Q: What does r²SCAN+SOC give for a (1 0 0)-oriented intermetallic Pd3Sn surface [I4/mmm, tetragonal] (4.1 Å film) (remark: doubtful: it includes the strain energy of another functional's geometry)?
A: The surface energy σ is 1.41 J/m².